## W2GeSi3 [Immm], (010) surface, 11.9 Å film
LDA results
D(E) averaged from about 0.2 eV below to about 0.2 eV above E$_{F}$: 0.512 states/eV per atom